First-principles data

At the DFT (PBEsol) level, Zn$_3$HgTe$_4$ in No. 186 shows an incompressibility of 48 GPa.

According to r2SCAN+rVV10, wurtzite MgTe in P63mc has a CBM effective mass of 0.19 mₑ.